Within PBE force theorem, low-temperature phase manganese bismuth (transition: Curie) is found to have a Curie-Weiss temperature ΘCW from force-theorem exchange parameters of 684 K, a magnon bandwidth from the magnetic force theorem of 122 meV and a coefficient D of the long-wavelength magnon dispersion ħω ≈ Dq² from the force theorem of 573 meV Å².